Formula & System & Theory & Remark & Result \\
\hline
hydroxylated β-Ga2O3(010), with 5.8 terminal OH and 5.8 bridging OH per nm² & Cl atom (in AlCl2; bonded to Al) of the adsorbed product of the step O-H* + AlCl3 → O-AlCl2* + HCl, coverage 0.73 per nm² & HSE06 ΔSCF on r2SCAN+rVV10 geometries & its lab check passed, but had no case like this; the product may have lower forms & binding energy E$_{b}$ of the chlorine 2p3/2 level with respect to the vacuum level of the surface without adsorbates (calibrated to one measured line) 203.35 eV \\
amorphous indium gallium oxide with an atomic In:Ga ratio of 3:1 & Ga atom (neighbours O at 1.83, 1.84, 1.91 and 1.97 Å; nearest metal Ga at 3.17 Å; 2.04 Å from the defect) at an O vacancy (charge +2; the missing O was bonded to 3 In and 1 Ga; nearest metals Ga at 2.0 Å, In at 2.3 Å, In at 2.7 Å, In at 2.8 Å and In at 3.1 Å) & r2SCAN ΔSCF & not checked against measurements; a learned potential made the glass; without the cell's charged background, about 0.2 eV higher per unit of positive charge & Ga 2p core-level shift (CLS) from the mean Ga binding energy in the pristine film 0.55 eV \\